F4 Na1 V1 [P21/c] by r²SCAN+U -> isochoric specific heat capacity (298 K) 0.835 J/g·K
La1 O6 Pd1 Sb1 [P-31c], holes by r²SCAN + SOC (remark: The holes are so heavy that they may hop rather than move in bands, which the calculation assumes) -> maximum PF/τ at room temperature 15 ×10¹⁰ W/(m K² s), maximum PF/τ at 600 K 17 ×10¹⁰ W/(m K² s), maximum PF/τ at 900 K 18 ×10¹⁰ W/(m K² s)
pyrochlore dysprosium stannate by r2SCAN -> √⟨u²⟩ per Cartesian component for Dy at 298 K 0.073 Å, √⟨u²⟩ per Cartesian component for Sn at 298 K 0.052 Å, √⟨u²⟩ per Cartesian component for O at 298 K 0.075 Å
Ge1 Sc1 Se1 [P4/nmm] by r2SCAN -> maximum phonon energy 32 meV